Computed values

| Compound | Symmetry | Case | Method | Result |
|---|---|---|---|---|
| Ag-In-Au compound Ag<sub>12</sub>InAu<sub>3</sub> | Im-3m, cubic | - | DFT (r2SCAN) | calculated band gap 0.00 eV |
| Ti3MoN2 | C2/m | (100) surface, 4.2 Å film | PET-MAD-S 1.6 (machine-learned potential) | surface energy 1.73 J/m² |
| RbCoCl3 | P63/mmc | Cu substituting for Co, 1 in 6 | hybrid DFT (HSE06) | density of states within about 0.4 eV of the Fermi level 0.000 states/eV per atom; net spin moment of the cell 16 μB; largest spin moment on one atom 2.676 μB |
| Ba<sub>2</sub>GeAs<sub>2</sub> | P2<sub>1</sub>/c, monoclinic | - | DFT-PBEsol | median energy of the optical transitions 2.668 eV |